Simulation summary

| formula | system | method | remark | maximum Gibbs energy rise from the reactants or any minimum to a later transition state at 25 °C [kJ mol⁻¹] | log10 of the pseudo-first-order Eyring rate constant per bond in s⁻¹ at 25 °C and 1 mol/L etchant |
|---|---|---|---|---|---|
| aqueous cleavage of the Sb-O bond of Sb(OH)2-OSb(OH)2 (a cluster model of the native oxide of a III-V compound of Sb) by H3PO4 | associative attack at 1 molar etchant, with 3 more water molecules included explicitly | ωB97M-V/C-PCM//B3LYP-D4 | this method missed its lab check | 40.4 | 5.7 |
| the aqueous cleavage of the Si-O bond of Si(OSiH3)2(OH)-OSiH3 (a cluster model of SiO2) by acetic acid | 3 further explicit waters, etchant at 1 mol/L, associative path | ωB97M-V/C-PCM//B3LYP-D4 | this method missed its lab check | 89.1 | -2.8 |